Simulation summary

[PBEsol] TaNb2VN4 (P3m1), neutral vacant Nb site (Va(Nb)) (site 2 of 2), 32-atom cell, from the pure elements: E_f = 4.0 eV
[rMS-RPBEl] K3HfNb2O9 (P-3m1), neutral Nb self-interstitial (Nb(i)), 30-atom cell, from the pure elements (remark: doubtful: it includes the strain energy of another functional's geometry): E_f = 0.0 eV
[PBEsol] La5PdCu2 (Fmmm), neutral antisite Cu on the Pd sublattice (Cu(Pd)), 32-atom cell, from the pure elements: E_f = 1.4 eV
[r2SCAN] K2BaMnV2O8 (P-3m1), neutral antisite Ba on the K sublattice (Ba(K)), 28-atom cell, from the pure elements: E_f = -0.9 eV
[PET-OMAD-S (machine-learned potential)] Ta3Ru (Fm-3m), neutral vacant Ta site (Va(Ta)) (next to 4 Ru and 4 Ta), 32-atom cell, Ru-rich: E_f = 3.5 eV
[r²SCAN+SOC] TaPt (P4/nmm), neutral antisite Ta on the Pt sublattice (Ta(Pt)), 32-atom cell, Pt-rich (remark: doubtful: it includes the strain energy of another functional's geometry): E_f = 3.5 eV
[PBEsol] Au8Ge (I4/mmm), neutral Ge-on-Au antisite (next to 10 Au and 2 Ge), 27-atom cell, Ge-rich: E_f = 0.2 eV
[r²SCAN+D3(BJ)-ATM+SOC] HfPt2S3Se3 (P3m1), neutral Se vacancy (site 1 of 3), 36-atom cell, from the pure elements: E_f = 2.3 eV
[PBEsol] Ti4InBiN2 (P-6m2), neutral antisite Bi on the Ti sublattice (Bi(Ti)) (site 2 of 2), 32-atom cell, from the pure elements: E_f = 5.0 eV
[OFR2] TaNb6 (I4/mmm), neutral antisite Ta on the Nb sublattice (Ta(Nb)) (site 2 of 3), 35-atom cell, Ta-rich (remark: doubtful: it includes the strain energy of another functional's geometry): E_f = 0.0 eV
[AM05] HfAuAl (F-43m), neutral antisite Au on the Al sublattice (Au(Al)), 48-atom cell, from the pure elements (remark: doubtful: it includes the strain energy of another functional's geometry): E_f = 1.2 eV
[r2SCAN] half-Heusler MgCuSb, neutral Cu self-interstitial (Cu(i)), 24-atom cell, from the pure elements: E_f = 1.7 eV
[PBEsol] Sc5Cu2 (C2/c), neutral Cu-on-Sc antisite (next to 2 Cu), 28-atom cell, Cu-rich (remark: doubtful: it relaxed to a cell whose proportions differ from the given one's by over 8%): E_f = 0.3 eV
[r2SCAN] Y2ScCu3 (P4/mmm), neutral vacant Sc site (Va(Sc)), 24-atom cell, from the pure elements: E_f = 2.6 eV
[PET-OMat-S (machine-learned potential)] VWN2 (P3m1), neutral vacant W site (Va(W)) (site 3 of 3), 48-atom cell, from the pure elements: E_f = -0.4 eV
[PBEsol] Y5AgCu2 (I4/mcm), neutral interstitial C atom (C(i)), 32-atom cell, from the pure elements: E_f = 0.0 eV